DFT results

Compound, Symmetry, System, Method, Result
cubic In2O3, -, "N_O, charge +3, spin 1, about C1 symmetry, nucleus: In with 5 O at 2.09 to 2.19 Å, 3.43 Å from the atom with the most spin", HSE06 hybrid DFT, quadrupole coupling eQVzz/h of ¹¹⁵In 307 MHz; field-gradient asymmetry η 0.06; net spin on the atom (in its Voronoi cell) 0.005 electrons; net s spin on the atom (in its PAW sphere) -0.001 electrons; net p spin on the atom (in its PAW sphere) 0.002 electrons; net d spin on the atom (in its PAW sphere) 0.003 electrons
InGaZnO4, "P2/m, No. 10", "Hf_In-V_Ga, Ga and Zn ordered in rows, charge -1, spin 1/2, on the In site with 6 O at a mean 2.19 Å, about C1 symmetry, nucleus: In with 6 O at 2.13 to 2.22 Å, 4.87 Å from the atom with the most spin", DD-PBE0 on HSE06 geometries, quadrupole coupling eQVzz/h of ¹¹⁵In 179 MHz; net spin on the atom (in its Voronoi cell) 0.000 electrons